Calculated properties

formula & theory & remark & activation barrier relative to the adsorbed reactant [eV] & energy of the activated complex relative to the reactant in the gas phase [eV] \\
\hline
C2H2* → 2 CH* on Hf/N-terminated HfN(100) & r2SCAN+rVV10//rev-vdW-DF2 & the same calculation in rev-vdW-DF2 missed its lab check; the program warned about an electronic state & 2.61 & 0.36 \\